With HSE06, we obtain for NiSi2P3 (No. 44) (+3% uniaxial strain along [100]) a V/N of 17.3 Å³ per atom.
Calculations on Mg3BN3 (P63/mmc) (-1% biaxial strain in the (0001) plane) with HSE06 yield a theoretical E_g of 2.72 eV.
Calculations on anti-CdI2-type dititanium oxide (No. 164) (+2% uniaxial strain along [1-100], other dimensions held) with PBEsol yield a density of states N(E) averaged over approximately E_F ± 0.2 eV of 0.371 states/eV per atom, a Fermi velocity averaged over the Fermi surface of 3.564 10⁵ m/s, an E_strained − E_unstrained of 4.991 meV atom⁻¹ and a uniaxial tensile stress (negative in compression) of 6.567 GPa.
Calculations on SrPtO3 (No. 63) with HSE06 (remark: without LO-TO splitting) yield a highest-frequency Γ mode without LO–TO splitting of 681 1/cm.